First-principles data

Task: estimate the PET-OMat-S (machine-learned potential) result for Cr2V4N3 in #5.
Answer: formation energy -0.82 eV per atom

Q: What does DFT (PBEsol) give for Zn6SSe4Te in #156?
A: The formation energy is -0.62 eV per atom.

Task: estimate the r²SCAN+D4 result for In2Hg2Cu2Te3S3 in #1.
Answer: formation energy -0.39 eV per atom

Q: What does hybrid DFT (HSE06) give for AgYNa2IBr5 in #1?
A: The formation energy is -1.63 eV per atom.

Task: estimate the DFT (PBEsol) result for Ge2Si3 in #166.
Answer: formation energy 0.01 eV per atom

Q: What does WC give for LaRb3Br6 in #12 (remark: doubtful: it includes the strain energy of another functional's geometry)?
A: The formation energy is -1.98 eV per atom.

Task: estimate the DFT (LDA) result for HfNb3S6 in R-3 (remark: doubtful: it includes the strain energy of another functional's geometry).
Answer: formation energy -1.27 eV per atom

Task: estimate the PET-OMat-S (machine-learned potential) result for Cd4S3Te in #115.
Answer: formation energy -0.58 eV per atom

Q: What does DFT (LDA) give for HfZr3C4 in Pm-3m (remark: doubtful: it includes the strain energy of another functional's geometry)?
A: The formation energy is -0.97 eV per atom.

Q: What does hybrid DFT (HSE06) give for VPdSi in P63/mmc?
A: The formation energy is -0.68 eV per atom.

Task: estimate the MACE-MPA-0+D3(BJ) (machine-learned potential) result for Ga2AlInS6 in #8.
Answer: formation energy -0.83 eV per atom

Task: estimate the PET-OMat-S (machine-learned potential) result for GaAlSe2 in Pnma.
Answer: formation energy -0.63 eV per atom

Q: What does r²SCAN+SOC give for GaCu5Zr in #123?
A: The formation energy is 0.12 eV per atom.

Task: estimate the DFT (PBEsol) result for chalcopyrite CdGeAs2.
Answer: formation energy -0.06 eV per atom
As measured, it has a formation enthalpy of -64.8 kJ/mol.

Q: What does hybrid DFT (HSE06) give for MgYScHfO6 in R3?
A: The formation energy is -3.46 eV per atom.

Task: estimate the DFT (PBEsol) result for In4CsI5 in #87.
Answer: formation energy -0.76 eV per atom